DFT results

Compound	Symmetry	Case	Method	Remark	Result
YInOSe₂	P4/nmm, #129	-	DFT (r2SCAN)	-	average volume per atom 21 Å3/atom
ScGeBiTe₄	-	nanosheet, under an in-plane biaxial strain of +0.5%	DFT (LDA)	doubtful	ionization potential (IP) 6.0 eV